At the r2SCAN level, Zn₉Zr₂Ca [R3̄m, #166] shows a saturation magnetic polarisation Js of 0.11 T and a degree of spin polarisation at the Fermi energy of -5 %.
At the r2SCAN level, CaLa4Ru2 [P21/m] shows a saturation magnetic polarisation Js of 0.030 T and a degree of spin polarisation at the Fermi energy of 1 %.
At the r2SCAN+rVV10 level, Sr8Au2N [C2/m] shows a saturation magnetic polarisation Js of 0.023 T and a degree of spin polarisation at the Fermi energy of -9 %.
At the r2SCAN+rVV10 level, C10H10MnN4O10 [P21/c] shows a saturation magnetic polarisation Js of 0.18 T.
At the r2SCAN+U level, NaTi2(P2O7)2 [P1] shows a saturation magnetic polarisation Js of 0.044 T.
At the r2SCAN+U level, MnAgO₃ [Im3̄, #204] shows a saturation magnetic polarisation Js of 0.79 T and a degree of spin polarisation at the Fermi energy of 99 %.
According to r2SCAN+rVV10, KSr2PuBr8 [P2/m] has a saturation magnetic polarisation Js of 0.13 T.
At the r2SCAN+U level, V₄MgO₈ [Pm, #6] shows a saturation magnetic polarisation Js of 0.51 T.